Simulation summary

MgRhGa (space group I4mm) by r2SCAN meta-GGA => relative change in magnetic moment per unit volumetric strain, (dM/M)/(dV/V) 1.86, modulus of hydrostatic compression 96.4 GPa
monoclinic La3Si3Cl2 (space group C2/m) by r²SCAN+rVV10 => reflectivity for light of wavelength 450 nm 37 %, reflectivity for light of wavelength 550 nm 36 %, reflectivity for light of wavelength 633 nm 39 %, reflectivity for light of wavelength 650 nm 39 %